{"compound": "orthorhombic Al₄InP₃Se₃", "space_group": "Pmm2", "system": "on the lattice of Al4GaP3Se3", "method": "r²SCAN+D3(BJ)-ATM", "remark": "without LO-TO splitting", "highest-frequency Γ mode without LO–TO splitting [cm-1]": 485}
{"compound": "monoclinic Ba₂Ca₂Ag₄AsP₃", "space_group": "Cm", "method": "PET-MAD-S 1.6 (machine-learned potential)", "shear sound speed (polycrystalline) [km s⁻¹]": 2.467, "θ_D from the mean sound velocity [K]": 283.9}
{"compound": "rhombohedral GeSb₃", "space_group": "R3̄m", "method": "MS0", "remark": "doubtful: it relaxed to a cell whose proportions differ from the given one's by over 8%", "ΔE_f [eV/atom]": 0.09}
{"compound": "Ca2Y2AgAuTe6", "space_group": "Amm2", "system": "+1% biaxial strain in the (001) plane", "method": "DFT (LDA)", "theoretical energy band gap [eV]": 0.67}
{"compound": "Y2ZrAl6", "space_group": "P6/mmm", "method": "DFT-r2SCAN", "ΔE_f [eV/atom]": -0.53}
{"compound": "Be2Sn2P3Sb", "space_group": "C2", "method": "PET-OMat-S (machine-learned potential)", "cell volume per atom [Å3/atom]": 22.0}
{"compound": "Ti3Ir2NiGa2Al", "space_group": "Amm2", "method": "DFT-PBEsol", "cell volume per atom [Å3/atom]": 14.4}
{"compound": "trigonal PbZn₃Se₃Te", "space_group": "P3m1", "method": "PET-OMat-S (machine-learned potential)", "cell volume per atom [Å3/atom]": 28.1}
{"compound": "monoclinic Ac₃LuO₆", "space_group": "Cm", "method": "DFT-PBEsol", "mean high-frequency relative permittivity": 4.575, "isotropically averaged refractive index n(λ → ∞)": 2.139}
{"compound": "trigonal La₃In₂Al", "space_group": "P3̄m1", "method": "DFT-PBEsol", "remark": "without LO-TO splitting", "highest-frequency Γ mode without LO–TO splitting [cm-1]": 205}
{"compound": "Mg3Zr2", "space_group": "R-3m", "method": "EAM (force field)", "lowest zone-centre optic mode frequency (negative when imaginary) [cm-1]": 58.76}
{"compound": "Ta2NbWRu2", "space_group": "Cmmm", "method": "DFT-HSE06", "density of states within about 0.2 eV of the Fermi energy [states/eV per atom]": 0.364}
{"compound": "Ca2AuN", "space_group": "R-3m", "method": "DFT-r2SCAN", "electron effective mass [m₀]": 0.17}
{"compound": "KBrF2", "space_group": "C2/m", "method": "DFT-PBEsol", "ε(0)": 5.5}
{"compound": "monoclinic Cu₂NiSiO₄", "space_group": "P2/m", "method": "AM05+U", "cell volume per atom [Å3/atom]": 9.8}
{"compound": "Ruddlesden-Popper Ba₂SnO₄", "space_group": "I4/mmm", "system": "+1% uniaxial strain along [001]", "method": "PET-OMAD-S (machine-learned potential)", "ΔE vs. the undeformed cell [meV per atom]": 0.731, "uniaxial tensile stress (negative in compression) [GPa]": 1.450}